Q: What does DFT (PBEsol) give for LiYS$_2$ in R-3m?
A: The volume is 19.6 Å³/atom.